Q: What does PBEsol give for Ba2AgSb (Fm-3m) ((001)-plane biaxial strain: +1.5%) (remark: doubtful: the gap is so narrow that the bands may be crossed or inverted)?
A: The calculated smallest valence-to-conduction band gap at the same k-point is 0.541 eV.

Task: estimate the PBE+D3(BJ) result for TaIrS4 (Pmn21) ((001)-plane biaxial strain: -0.8%).
Answer: lattice parameter a 3.433 Å, b-axis length 11.14 Å, c-axis lattice parameter 11.55 Å, density 7.536 g/cm³, mean NN distance 2.389 Å and shortest bond length from S to its first coordination sphere 2.347 Å

Task: estimate the PBE+U result for MgCr3O7 (R-3).
Answer: lattice parameter a 7.738 Å and c-axis lattice parameter 14.69 Å

Task: estimate the GLLB-SC result for MgCdSnGeO6 (R3) (+3% biaxial strain in (0001), no Poisson relaxation).
Answer: harmonic mean of the directional hole effective masses 2.183 m0